Computed values

r²SCAN+rVV10 predicts that a (010) slab of Ca2In (Pnma) has a surface energy σ of 0.80 J/m2.
r2SCAN predicts that Fe5Ni2 (I4/mmm) has a calculated E_g of 0.00 eV.
r2SCAN gives Mn2Pd3 (C2/m) a magnetic moment of 0.00 μB/atom.
r²SCAN+rVV10 gives the (100) surface of antiperovskite Sr3SnO (Pm-3m) a surface energy σ of 0.98 J/m2.
r2SCAN predicts that PtAg3 (Pm-3m) has a calculated E_g of 0.00 eV.
r2SCAN gives Sr2NbO3N (Cmcm) a V/N of 14.8 Å³/atom.
r²SCAN+rVV10 predicts that ordered Mg0.75Zn0.25Te (Pmm2) has a density of 4.20 g cm⁻³, an E_compound − E_competing phases of 13 meV/atom and an E_coh of 3.04 eV/atom.
the study of a defect in DD-RSH-CAM (with r²SCAN+rVV10's lattice and size correction) predicts that a vanadium substitutional on carbon in C6H12O (Pc) has a donor ionisation energy E_C − E_D calculated with DD-RSH-CAM of 6.86 eV, a DD-RSH-CAM acceptor transition level of the defect relative to the valence band maximum of 5.82 eV and a min(E_T − E_V, E_C − E_T) for the deepest defect level in DD-RSH-CAM of 4.04 eV.